Within r2SCAN meta-GGA, the O atom (of those within 4 Å) whose 1s level changes most at an O vacancy (charge 0) in InGaZnO4 (amorphous, low density, 5.53 g/cm³) (remark: such values missed their lab check; a learned potential made the glass; some sites may ionize in a larger cell; some sites include a lasting rearrangement of the glass) is found to have a size of the quadrupole coupling C_Q of ¹⁷O (mean over 31 sites) of 4.35 MHz, a size of the quadrupole coupling C_Q of ¹⁷O (lowest of 31 sites) of 2.08 MHz, a size of the quadrupole coupling C_Q of ¹⁷O (highest of 31 sites) of 6.20 MHz, a scatter (1σ) of the size of the quadrupole coupling C_Q of ¹⁷O (over 31 sites) of 0.96 MHz, a size of the quadrupole coupling C_Q of ¹⁷O (mean over the 5 sites where it's bonded to 2 Ga and 1 Zn) of 4.96 MHz and a size of the quadrupole coupling C_Q of ¹⁷O (mean over the 4 sites where it's bonded to 2 In and 1 Ga) of 4.69 MHz.